Computed values

Within HSE06, CsPbInCl6 in P312 (-1.6% uniaxial strain along [11-20]) is found to have a volumetric mass density of 3.267 g/cm^3, an average distance from each atom to its closest neighbor of 2.687 angstrom, a shortest bond length from Pb to its first coordination sphere of 2.892 angstrom, a maximum distance from Pb to its first-shell neighbors of 2.919 angstrom and an average transverse strain of 0.693 %.
Within r2SCAN+D3(BJ), orthorhombic Tl$_4$O$_4$Cl$_2$IBr in Fmm2, no. 42 is found to have a volumetric mass density of 6.983 g/cm^3, an average distance from each atom to its closest neighbor of 2.384 angstrom, a lattice parameter a of 7.561 angstrom, a b of 8.348 angstrom, a lattice constant c of 17.47 angstrom and a mean Br–neighbor distance (2 nearest neighbors) of 2.748 angstrom.
Within r2SCAN, trigonal CsZnSbCl$_6$ in P312, no. 149 is found to have a volumetric mass density of 2.915 g/cm^3, an average distance from each atom to its closest neighbor of 2.611 angstrom, a lattice parameter a of 6.688 angstrom, a lattice constant c of 7.834 angstrom and an average of the 6 shortest interatomic distances from the Zn site of 2.477 angstrom.
cubic Li$_2$PtIn in F$\bar{4}$3m, no. 216 was studied in r2SCAN, where its volumetric mass density equals 8.485 g/cm^3, its average distance from each atom to its closest neighbor equals 2.740 angstrom, its lattice parameter a equals 6.329 angstrom and its average of the 8 shortest interatomic distances from the Pt site equals 2.740 angstrom.
Within r2SCAN, BaSrCu2Zn2 in P-3m1 is found to have a volumetric mass density of 5.356 g/cm^3, an average distance from each atom to its closest neighbor of 2.818 angstrom, a lattice parameter a of 4.392 angstrom, a lattice constant c of 8.962 angstrom and an average of the 3 shortest interatomic distances from the Cu site of 2.536 angstrom.
rhombohedral Cd$_3$Sb$_2$S$_4$Te$_2$ in R$\bar{3}$m, no. 166 was studied in r2SCAN+rVV10, where its volumetric mass density equals 5.970 g/cm^3, its average distance from each atom to its closest neighbor equals 2.806 angstrom, its lattice parameter a equals 3.998 angstrom, its lattice constant c equals 58.13 angstrom and its average of the 6 shortest interatomic distances from the Cd site equals 2.750 angstrom.
Within r2SCAN, CaHgBr2 in R-3m is found to have a volumetric mass density of 4.528 g/cm^3, an average distance from each atom to its closest neighbor of 3.179 angstrom, a lattice parameter a of 4.209 angstrom, a lattice constant c of 28.71 angstrom and an average of the 3 shortest interatomic distances from the Br site of 2.898 angstrom.
Within r2SCAN, tetragonal W$_2$Rh$_2$CuAl$_3$ in P4mm, no. 99 is found to have a volumetric mass density of 10.39 g/cm^3, an average distance from each atom to its closest neighbor of 2.655 angstrom, a lattice parameter a of 3.786 angstrom, a lattice constant c of 8.004 angstrom and an average of the 12 shortest interatomic distances from the Rh site of 2.685 angstrom.